Calculated properties

compound & system & method & remark & result \\
\hline
amorphous Ga-Zn oxide (Ga:Zn = 2:1) & Ga atom (bonded to 4 O; 2.52 Å from the defect) at an O vacancy holding one H (charge +1; as H on metal; the missing O was bonded to 2 Ga and 1 Zn; nearest metals Ga at 1.9 Å, Zn at 2.0 Å, Ga at 2.5 Å, Ga at 2.5 Å and Zn at 3.5 Å) & DFT-r2SCAN & not checked against measurements; a learned potential made the glass; includes a lasting rearrangement of the glass; without the cell's charged background, about 0.2 eV higher per unit of positive charge; with the core hole its sign may differ & initial-state Ga 1s binding-energy shift (relative to its element's mean in the defect-free film) 0.52 eV; initial-state Ga 1s binding-energy shift (relative to the same atom without the defect) 0.56 eV \\
iridium (100) surface, bare before adsorption, with 13.6 × 10¹⁴ F atoms/cm² adsorbed & reaction 1/2 F2(g) → F(surface), 1.18 nm² cell & RPBE//r2SCAN+rVV10 & r2SCAN+rVV10 missed its lab check & mean reaction energy (from zero up to this coverage) -2.18 eV; mean reaction energy (from 10.2 per nm² up to this coverage) -2.17 eV \\
the reaction SiH2I2* → SiHI2* + H* on Ru/Si-terminated CsCl-type RuSi(110) precovered with 7.2 Cl per nm² & 0.97 nm² cell & harmonic transition-state theory on RPBE//rev-vdW-DF2 & the layer rearranges into a higher form than its reference, and a lower one may exist; an adsorbed state may be short-lived; the surface itself rearranges; the reactant is unbound in this method, so this means little & log10 of the forward rate constant in s⁻¹ (200 °C) -1.8; log10 of the forward rate constant in s⁻¹ (300 °C) 0.8; log10 of the forward rate constant in s⁻¹ (400 °C) 2.5 \\
the gas-phase protolysis RhH2Cl + H2 → RhH3 + HCl & - & CCSD(T)//ωB97X-D3(BJ) & the same calculation in ωB97M-V missed its lab check on transition metals' reaction enthalpies & reaction enthalpy at 298 K 19.4 kJ/mol \\
fluorinated α-Al2O3(0001) (terminal F 5.1 nm⁻², bridging F 5.1 nm⁻²) & recoil ejection of O from the surface, kick along the outward normal to the O atom, which has 3 O-Al bonds to the surface and lies 2.37 Å below the highest atom, 1.37 nm² cell at 0 K & HSE06 on r2SCAN geometries & not checked against measurements & frozen-atom removal energy (to take neutral O far away with every atom frozen) 9.63 eV \\
Li-doped monoclinic HfO2 (P21/c) with Li on 6.25% of cation sites and charge-compensating vacancies on 4.69% of O sites & stress-free, one quasi-random Hf30Li2O61 cell & r2SCAN+rVV10 & - & mean Bader charge of Li 0.91 e; mean Bader charge of Hf 2.71 e; mean Bader charge of O -1.36 e \\
a-In–Ga–Zn–O with cation ratio In:Ga:Zn = 3:1:1 & O atom (neighbours Ga at 1.91 Å (which has 4 O), Zn at 2.05 Å (4 O), In at 2.27 Å (5 O), In at 2.32 Å (5 O); 2.73 Å from the defect) at an O vacancy (charge 0; the missing O was bonded to 3 In; nearest metals In at 1.7 Å, In at 1.9 Å, In at 2.0 Å, In at 3.6 Å and Zn at 3.7 Å), 1 eV broadening, energy scale calibrated to ZnO's measured peak & r2SCAN with a full core hole & such values missed their lab check; a learned potential made the glass & onset of the O K-edge absorption (where the cross-section reaches 0.25 Mb) 531.24 eV; centroid of the O K-edge absorption (over 528 to 548 eV) 538.31 eV; peak energy of the O K-edge absorption (1st of 2 peaks) 534.0 eV; peak energy of the O K-edge absorption (2nd of 2 peaks) 537.9 eV \\
the reaction Zn(C2H5)2* → Zn(C2H5)* + C2H5* on Ru(0001) precovered with 3.1 Me-amd per nm² & 1.59 nm² cell, Me-amd: N,N'-dimethylacetamidinate & RPBE//rev-vdW-DF2 & the clean surface's cell may differ in width; the clean surface's value is doubtful & energy of the transition state less that on the clean surface, both relative to the gas 2.01 eV \\
perovskite (CaTiO3)_8 containing 1 Ti-site Zn and 2 Ca-site La & lowest arrangement found, stress-free, space group P1, pseudocubic axes a ≤ b ≤ c & DFT (LDA) & the same calculation in PBEsol on the r2SCAN+rVV10 structure missed its lab check & optical permittivity along a 6.03; optical permittivity along b 5.96; optical permittivity along c 6.03 \\
amorphous InGaZnO4 of low density (5.53 g/cm³) & Zn atom (neighbours O at 1.96, 1.97, 2.04 and 2.05 Å; nearest metal In at 3.13 Å; 5.34 Å from the defect) at an O vacancy holding one H (charge 0; as H on metal; the missing O was bonded to 2 In and 1 Ga; nearest metals In at 1.7 Å, In at 2.1 Å, Ga at 2.9 Å, Zn at 3.0 Å and Ga at 3.1 Å) & DFT-r2SCAN & not checked against measurements; a learned potential made the glass; it may ionize in a larger cell; the isotropic part lacks core polarization; this form is never the stable one in HSE06 & isotropic ⁶⁷Zn hyperfine coupling 17.4 MHz; principal ⁶⁷Zn hyperfine value (smallest in size) 16.5 MHz; principal ⁶⁷Zn hyperfine value (middle in size) 16.8 MHz; principal ⁶⁷Zn hyperfine value (largest in size) 18.9 MHz \\
first intermediate in the aqueous cleavage of the Si-Si bond of SiH(OSiH3)2-SiH3 (a cluster model of silicon's native oxide) by NH2O⁻ & 3 further explicit waters, etchant at 1 mol/L, associative path; at this point: adduct & B3LYP-D4/C-PCM & - & Si-Si distance (bond to the leaving group) 2.357 Å \\
intermediate in the aqueous cleavage of the Si-C bond of SiF3-C2H5 (a cluster model of a low-k film, as made or after a plasma) by water & 3 further explicit waters, in pure water, associative path; at this point: adduct & ωB97M-V/SMD//B3LYP-D4 & - & Si-C Wiberg bond order (bond to the leaving group) 0.77; intrinsic atomic orbital charge on the central Si 1.94 e; intrinsic atomic orbital charge on the leaving C -0.74 e; Si-O Wiberg bond order (new bond) 0.38 \\